First-principles data

At the rev-vdW-DF2 level, HCOOH* on tmm-precovered Ru(101̄5) (2.2 tmm/nm²) (1.35 nm² cell, tmm: trimethylenemethane) (remark: the layer rearranges into a lower form than its reference; an adsorbed state may be short-lived; the search may have missed a lower arrangement of the layer) shows a net charge of the adsorbed species by Bader analysis of -0.54 e, a work function shift upon adsorption of 0.09 eV and a maximum harmonic vibrational wavenumber of the adsorbate of 3441 1/cm. At the rev-vdW-DF2 level, HCOO(ads) on Rh(111) precovered with cyclopentadienyl (Cp) groups at 1.3 per nm² (1.57 nm² cell) shows a net charge of the adsorbed species by Bader analysis of -0.57 e, a work function shift upon adsorption of -0.08 eV and a maximum harmonic vibrational wavenumber of the adsorbate of 2911 1/cm. According to rev-vdW-DF2, (CH₃)₃CN-precovered Mo(110) (2.9 (CH₃)₃CN per nm²) with adsorbed HI (1.75 nm² cell) has a net charge of the adsorbed species by Bader analysis of -0.24 e, a work function shift upon adsorption of -0.05 eV and a maximum harmonic vibrational wavenumber of the adsorbate of 1212 1/cm.